O atom loss from gaseous PtOCl to form PtCl by r2SCAN-D4//ωB97X-D3(BJ) (remark: not checked against measurements; a ground state's spin is unsure) => bond dissociation energy (BDE) at 0 K 4.75 eV
I loss from AlHI⁺ to give AlH⁺ in the gas phase by ωB97M-V//ωB97X-D3(BJ) (remark: not checked against measurements) => dissociation energy at 0 K 3.15 eV
alpha-Ti (P6_3/mmc), substitutional magnesium dopant by r2SCAN (remark: the same calculation in PBEsol missed its lab check) => P_min, lowest principal value of the elastic dipole tensor P_ij (P > 0 for expansion) 1.6 eV, middle principal value of the elastic dipole tensor P_ij (positive = expands the crystal) 1.6 eV, highest principal component of the elastic dipole tensor, P_max (positive for expansion of the host) 2.7 eV
the aqueous cleavage of the Al-O bond of Al(OH)2(H2O)-OSi(OH)3 (a cluster model of a silicate of Al) by F⁻, 3 further explicit waters, etchant at 1 mol/L, a path on which the metal first binds the new group by ωB97M-V/C-PCM//B3LYP-D4 (remark: this method missed its lab check; the metal has fewer neighbors than in many solids, so may react far more easily than its film; the metal may hold too few waters; ωB97M-V's barriers on metals are below measured ones; forms with a further bridge, which can be much lower, were left out) => ΔG‡(25 °C, largest rise from reactants or any earlier minimum) 67.6 kJ mol⁻¹, log10(k_Eyring/s⁻¹) per bond at 25 °C with 1 mol/L etchant 0.9